Simulation summary

When Cs2PaBr5Cl (I4mm) is calculated with r²SCAN+rVV10, the distance to the next valence band of its spin is 2.39 eV and the distance to the valence top of the other spin is 2.41 eV. When cubic Ca$_4$Al$_6$O$_{12}$(SO$_4$) is calculated with HSE, the calculated band gap is 6.5 eV. We ran r²SCAN on Mg$_2$HfRh$_4$Sn (P4/mmm) and found that its nearest neighbours (Hf–Rh) is 2.73 Å, its nearest neighbours (Mg–Rh) is 2.73 Å and its nearest neighbours (Rh–Sn) is 2.73 Å. We ran r²SCAN+rVV10 on Cs$_2$Rb$_2$ZnBi$_2$ (R$\bar{3}$m) and found that its electrons per atom (filled shells, Bi 6s) is 1.8, its band centre from the valence band top (filled shells, Bi 6s) is -9.71 eV, its electrons per atom (filled shells, Bi 6p) is 4.6 and its band centre from the valence band top (filled shells, Bi 6p) is -0.77 eV. When Sn4As3S (Amm2) is calculated with r²SCAN, the states at Fermi level with spin-orbit coupling is 0.37 per eV per atom. When La$_8$IrIn$_2$ (C2/m) is calculated with r²SCAN, the interband ε2 (3 eV) is 11 and the interband ε2 (5 eV) is 5.8. When C$_{20}$H$_{16}$N$_2$O$_2$ (P$\bar{1}$) is calculated with r²SCAN+rVV10 shifted to the HSE06 gap, the refractive index at 589 nm (at 47° from a) is 1.55, the refractive index at 589 nm (at 23° from c) is 2.04 and the refractive index at 589 nm (at 45° from a) is 2.52. When BaSr3Mo4O12 (P4/nmm) is calculated with r²SCAN+U, the mean Bader charge (Ba) is 1.58 e, the mean Bader charge (Sr) is 1.65 e, the mean Bader charge (Mo) is 2.32 e and the mean Bader charge (O) is -1.32 e. When RbSr$_4$(BO$_3$)$_3$ (Ama2) is calculated with r²SCAN, the volume is 14 Å³/atom. We ran r²SCAN on ThV$_2$Al$_{20}$ (Fd$\bar{3}$m) and found that its electrons per atom (filled shells, Th 6d) is 3.2, its band centre from the Fermi level (filled shells, Th 6d) is -3.41 eV, its electrons per atom (filled shells, Th 5f) is 0.8, its band centre from the Fermi level (filled shells, Th 5f) is -1.02 eV, its electrons per atom (filled shells, V 3d) is 4.3 and its band centre from the Fermi level (filled shells, V 3d) is -2.18 eV. We ran r²SCAN+U on Na4CoAuO5 (Cmcm) and found that its gap slope with pressure is 3.6 meV/GPa, its calculated gap slope with log volume is -0.25 eV, its calculated least direct gap slope with log volume is -0.76 eV, its log moment slope with log volume is 0.02 and its hydrostatic bulk modulus is 69.9 GPa. When Ba$_2$TaS$_4$ (I4/mmm) is calculated with r²SCAN+rVV10, the quadrupole coupling size (Ta) is 344 MHz and the highest NQR line (Ta) is 73.8 MHz. When MgPd$_6$Sb (P4/mmm) is calculated with r²SCAN, the mean interband ε2 from 800 to 2500 nm is 44. When La$_3$Ni$_4$Cu$_2$ (C2/m) is calculated with r²SCAN, the colour CIELAB (L*) is 79, the colour CIELAB (a*) is 0.00, the colour CIELAB (b*) is 1 and the colour CIELAB (C*) is 1. When Li$_4$AgPu$_3$S$_8$ (R$\bar{3}$m) is calculated with r²SCAN, the formation energy is -1.6 eV/atom. We ran r²SCAN+rVV10 on CsKPtBi$_2$ (Pmma) and found that its quadrupole coupling size (K) is 5.72 MHz, its highest NQR line (K) is 3.10 MHz, its field gradient Vzz (Bi) is 54.0 ×10²¹ V/m², its field gradient's asymmetry (Bi) is 0.20, its quadrupole coupling size (Bi) is 551 MHz and its highest NQR line (Bi) is 91.4 MHz. When Cs$_3$NpO$_2$Cl$_4$ (C2/c) is calculated with r²SCAN+rVV10 shifted to the HSE06 gap, the onset of direct absorption at 1 per μm is 6.15 eV, the calculated onset above band gap is 2.08 eV, the onset of direct absorption at 10 per μm is 6.34 eV, the direct absorption at 589 nm is 0.00 per μm and the efficiency of an ideal solar cell 0.5 μm thick by direct absorption is 0.0 %. We ran r²SCAN on LaNiPdSnAs (P4/nmm) and found that its electrons per atom (filled shells, As 4s) is 1.6, its band centre from the Fermi level (filled shells, As 4s) is -11.37 eV, its electrons per atom (filled shells, As 4p) is 3.6 and its band centre from the Fermi level (filled shells, As 4p) is -3.76 eV. When Sc$_3$PdPt$_2$Ga$_3$ (P$\bar{6}$2m) is calculated with r²SCAN, the formation energy is -1.1 eV/atom. We ran r²SCAN on Ti$_3$Ir$_2$Zn (P$\bar{3}$m1) and found that its volume is 15 Å³/atom. When Sr2BiScO6 (R-3) is calculated with r²SCAN, the electron effective mass is 0.66 m_e. When BaNi$_3$As$_2$ (C2/m) is calculated with r²SCAN, the elastic constant (C11) is 123 GPa, the elastic constant (C12) is 16.9 GPa, the elastic constant (C13) is 73.3 GPa, the elastic constant (C22) is 134 GPa, the elastic constant (C23) is 70.6 GPa and the elastic constant (C33) is 102 GPa. When ScCuAu$_4$ (P4/mmm) is calculated with r²SCAN, the colour CIELAB (L*) is 76, the colour CIELAB (a*) is 0.00, the colour CIELAB (b*) is 1 and the colour CIELAB (C*) is 1. When C15b Laves phase CaMgNi$_4$ is calculated with r²SCAN, the states at the Fermi level per eV per atom of its element (Ca 3d) is 0.32 and the states at the Fermi level per eV per atom of its element (Ni 3d) is 0.81. We ran r²SCAN on Pt2Si3 (Pnma) and found that its states at Fermi level with spin-orbit coupling is 0.20 per eV per atom and its cohesive energy with spin-orbit coupling is 5.37 eV/atom. We ran r²SCAN on Sc3MgGa2 (P4/mmm) (remark: metallic, and in good metals electrons carry most of the heat) and found that its bulk over shear modulus is 1.82, its longitudinal sound speed is 5.43 km/s, its transverse sound speed is 3.06 km/s, its mean sound speed is 3.40 km/s, its Debye temperature is 373 K and its minimum lattice thermal conductivity is 0.87 W/(m K). We ran r²SCAN on Sr$_2$AuGa$_2$ (C2/m) and found that its reflectance (450 nm) is 52 %, its reflectance (550 nm) is 63 %, its reflectance (633 nm) is 59 % and its reflectance (650 nm) is 58 %. We ran r²SCAN on Cs$_3$AcAs$_2$O$_6$ (P$\bar{3}$m1) and found that its electrons per atom (filled shells, As 4s) is 1.2, its band centre from the valence band top (filled shells, As 4s) is -7.19 eV, its electrons per atom (filled shells, As 4p) is 1.9, its band centre from the valence band top (filled shells, As 4p) is -3.47 eV, its electrons per atom (filled shells, O 2p) is 4.9 and its band centre from the valence band top (filled shells, O 2p) is -2.40 eV. When C$_7$H$_8$N$_4$S (P2$_1$) is calculated with r²SCAN+rVV10, the nearest neighbours (H–N) is 1.03 Å, the nearest neighbours (C–H) is 1.08 Å, the nearest neighbours (C–N) is 1.31 Å, the nearest neighbours (C–C) is 1.41 Å and the nearest neighbours (C–S) is 1.68 Å. We ran r²SCAN on Ba3Al11 (Immm) and found that its mean Bader charge (Ba) is 1.04 e and its mean Bader charge (Al) is -0.28 e. We ran r²SCAN on Ca2Cu(PO4)2 (P-1) and found that its energy above hull is 0.0 meV/atom, its cohesive energy is 5.55 eV/atom and its density is 3.29 g/cm³. When KFeF$_4$ (Pnma) is calculated with HSE, the calculated band gap is 4.9 eV.